zinc-blende AlAs (F-43m), interstitial Cl, in the lowest form on its migration path by HSE06 (remark: not checked against measurements) -> lowest principal value of the elastic dipole (positive if it expands the crystal) (charge +1, Fermi level at the valence band top) 5.3 eV, middle principal value of the elastic dipole (positive if it expands the crystal) (charge +1, Fermi level at the valence band top) 6.1 eV, highest principal value of the elastic dipole (positive if it expands the crystal) (charge +1, Fermi level at the valence band top) 20.3 eV
rutile tin(IV) oxide, O-site N (NO), in its lowest form at each charge by DD-r2SCAN (remark: the supercell may bias an open shell's anisotropy; not checked against measurements) -> lowest principal value of the elastic dipole (positive if it expands the crystal) (charge 0) 2.6 eV, middle principal value of the elastic dipole (positive if it expands the crystal) (charge 0) 4.4 eV, highest principal value of the elastic dipole (positive if it expands the crystal) (charge 0) 5.8 eV
wurtzite AlN (P63mc), Zr on Al's site next to a vacancy of Al, in the lowest form on its migration path by HSE06 (remark: a rival form or path lies close; not checked against measurements) -> lowest principal value of the elastic dipole (positive if it expands the crystal) (charge -2, Fermi level at the valence band top) -11.4 eV, middle principal value of the elastic dipole (positive if it expands the crystal) (charge -2, Fermi level at the valence band top) 28.3 eV, highest principal value of the elastic dipole (positive if it expands the crystal) (charge -2, Fermi level at the valence band top) 30.9 eV
monoclinic zirconium(IV) oxide, H interstitial next to O-site N (H_i–N_O), in its lowest form at each charge by HSE06 (remark: not checked against measurements) -> lowest principal value of the elastic dipole (positive if it expands the crystal) (charge +2, Fermi level at the valence band top) 0.6 eV, middle principal value of the elastic dipole (positive if it expands the crystal) (charge +2, Fermi level at the valence band top) 5.3 eV, highest principal value of the elastic dipole (positive if it expands the crystal) (charge +2, Fermi level at the valence band top) 9.6 eV